First-principles data

Al5 As1 In1 N5 (No. 156), lead at the indium position, 1-in-4 replacement | DFT-PBEsol | a 3.273 angstrom | c-axis length 16.66 angstrom | average bond length at the dopant site (4 nearest neighbors) 2.386 angstrom | lattice volume change on a per-atom basis 0.673 %
Pd1 V4(1 0 0) slab (No. 69), thickness t = 7.7 Å | DFT-PBEsol | surface formation energy 2.62 J m⁻²
C3 Si7 (No. 119), neutral silicon vacancy (site 2 of 4), 50-atom supercell, C-rich conditions | DFT (LDA) (remark: doubtful: it includes the strain energy of another functional's geometry) | E_form -2.79 eV
In2 Se3 Zr1 (No. 11), atomically thin sheet, 1-layer slab | PET-OMAD-S (machine-learned potential) (remark: doubtful: it includes the strain energy of another functional's geometry) | ΔHf -0.77 eV/atom
Bi2 Sn1 Zn1(1 1 0) slab (No. 122), thickness t = 6.9 Å | DFT (LDA) | WF 4.61 eV
Hg3 S4 Sn1 (No. 121) | PET-OMat-S (machine-learned potential) (remark: doubtful: the cell is unstable against strain in DFT) | C11 52.20 GPa | C12 41.81 GPa | C13 41.30 GPa | C33 52.00 GPa | C44 -7.80 GPa
HfFeCo4 (F-43m), Al substituting for Co, 1 in 16 | DFT-HSE06 (remark: doubtful: the cell isn't fully relaxed) | ΔE_sub -0.99 eV
Fe2 Ir1(1 1 0) slab (No. 12), thickness t = 10.5 Å | HISS | calculated band-gap energy 0.00 eV
Ag2 Fe5 Ni1 Pt2 (No. 25) | DFT-HSE06 | DOS near EF (about ±0.4 eV) 0.372 states/eV per atom | spin polarization near the Fermi level -49.42 % | largest local spin magnetic moment μ_spin 3.365 Bohr magnetons
AgCu5 (Amm2), (110) surface, 4.4 Å film | DFT-r2SCAN | surface formation energy 1.51 J m⁻²
Cu2 Ge1 La2 Sn1 (No. 187), neutral lanthanum vacancy, periodic cell with 24 atoms | r²SCAN+SOC (remark: doubtful) | DOS near EF (about ±0.4 eV) 0.541 states/eV per atom
HfGe2 (C2/c) | DFT-PBEsol | DOS near EF (about ±0.4 eV) 0.285 states/eV per atom
Pd2 Pt1 Yb1 (No. 123) | DFT-HSE06 | DOS near EF (about ±0.4 eV) 2.464 states/eV per atom | mixing enthalpy with respect to Pm3̄m YbPt₃ and Pm3̄m YbPd₃ 1.324 meV/atom
Co1 Ir1 Ni2 Sc4(112̄0) slab (No. 166), thickness t = 11.1 Å | DFT-HSE06 | calculated band-gap energy 0.00 eV
MoSeTe (Pnnm), sheet, 2 layers | OFR2 | CBM depth below vacuum 3.78 eV
Ge3 Si10 Sn3 (No. 8), gallium at the germanium position (site 1 of 3), 1-in-6 replacement | PET-OMAD-S (machine-learned potential) | ΔE_sub 0.18 eV